Calculated properties

Crystal & Symmetry & System & Theory & Remark & Surface energy γ [J m-2] \\
\hline
tetragonal Cd3 Te4 Zn1 & No. 121 & (103) surface plane & r2SCAN+rVV10 & - & 0.5 \\
FeRh & P4/nmm & (106) surface & r²SCAN & - & 2.2 \\
orthorhombic Cl1 P1 Zn2 & No. 33 & (011) surface plane & r²SCAN & - & 0.3 \\
monoclinic Ca1 Ga1 Ge1 O6 Y1 & No. 7 & (112) surface plane & r2SCAN+rVV10 & - & 1.6 \\
cubic Be2 Mo1 & No. 227 & (100) surface plane & r²SCAN & - & 3.5 \\
orthorhombic Li1 Ni3 Sn2 & No. 58 & (211) surface plane, without spin polarization & r²SCAN & - & 1.1 \\
monoclinic Bi2 Ca9 Te6 & No. 14 & (11-1) surface plane & r2SCAN+rVV10 & - & 0.6 \\
hexagonal C12 Nb16 Sn5 & No. 187 & (0001) surface plane & r2SCAN+rVV10 & - & 0.4 \\
Li2GdSiO3N & Cm & (001) surface & r²SCAN & may be polar & 1.8 \\
rhombohedral Ca2 H2 O4 & No. 166 & (0001) surface plane & r²SCAN & - & 0.1 \\
cubic Al2 Na3 O12 V3 & No. 230 & (100) surface plane & r²SCAN & may be polar & 1.0 \\
tetragonal Au4 Pd5 Sn1 & No. 115 & (100) surface plane & r²SCAN & - & 1.4 \\
Ta2ReFeAl2 & Cmcm & (101) surface & r²SCAN & - & 2.5 \\
cubic Re1 W3 Zr2 & No. 212 & (310) surface plane & r²SCAN & - & 3.3 \\
cubic yttrium tungstate (Y2W3O12) & No. 198 & (100) surface plane & r²SCAN & - & 0.7 \\
tetragonal Hf1 Ir2 Sb2 Zr1 & No. 115 & (201) surface plane & r²SCAN & may be polar & 1.9 \\